{"compound": "NbP4TaW2", "space_group": "#187", "method": "PBEsol", "incompressibility [GPa]": 232}
{"compound": "La3AuGa2", "space_group": "P4/mmm", "system": "-2.25% biaxial strain in the (001) plane, other dimensions held", "method": "optPBE-vdW", "calculated band gap [eV]": 0.00}
{"compound": "AsO4P", "space_group": "#63", "method": "MACE-MPA-0 (machine-learned potential)", "remark": "doubtful: it relaxed to a cell whose proportions differ from the given one's by over 8%", "frequency of the lowest Γ-point optical mode (negative values denote imaginary frequencies) [1/cm]": -38.99}
{"compound": "Mo3S5Se", "space_group": "R3", "method": "HSE06", "calculated band gap [eV]": 1.15}
{"compound": "Rh4As4SO3", "space_group": "Cm", "method": "HSE06", "volume [A^3/atom]": 14.4}
{"compound": "CGaZr2", "space_group": "#160", "method": "r2SCAN+SOC", "volume [A^3/atom]": 17.0}
{"compound": "F6NO2Pt", "space_group": "#65", "system": "at 1.5 GPa", "method": "r2SCAN+D3(BJ)", "lattice parameter b [Å]": 6.816, "unit cell dimension c [Å]": 5.486, "theoretical density [g cm⁻³]": 4.906, "mean nearest-neighbour distance [Å]": 1.658, "smallest first-neighbour distance of fluorine [Å]": 1.882, "longest center-to-vertex distance in the F coordination polyhedron [Å]": 1.899}
{"compound": "O8PSc2V", "space_group": "#119", "method": "SCAN+rVV10", "average electron effective mass [m₀]": 1.61}
{"compound": "AsCd2I", "space_group": "#122", "method": "r2SCAN-L", "heat of formation [eV per atom]": -0.43}
{"compound": "GaAlAs2", "space_group": "P3m1", "system": "+1.5% biaxial strain in the (0001) plane", "method": "PBEsol on HSE06 bands+SOC", "remark": "doubtful", "hole mobility μ⊥ at 300 K (perpendicular to the strain plane) [cm² V⁻¹ s⁻¹]": 189.2}
{"compound": "LaO6SbSn", "space_group": "#149", "method": "r2SCAN", "frequency of the lowest Γ-point optical mode (negative values denote imaginary frequencies) [1/cm]": 123.1}
{"compound": "Sr3SSe2", "space_group": "Immm", "method": "TASK", "calculated minimum direct band gap [eV]": 4.170}
{"compound": "Al3As2InSb2", "space_group": "#6", "method": "HSE06", "average electron effective mass [m₀]": 0.17}
{"compound": "Zr6CuIn", "space_group": "Pm-3", "method": "PET-MAD-S 1.6 (machine-learned potential)", "volume [A^3/atom]": 21.3}
{"compound": "Au2CsF8K", "space_group": "#44", "method": "HISS+SOC", "calculated minimum direct band gap [eV]": 5.958}
{"compound": "ordered ScAl0.25Ga0.75", "space_group": "#8", "method": "PET-OMat-S (machine-learned potential)", "volume [A^3/atom]": 20.1}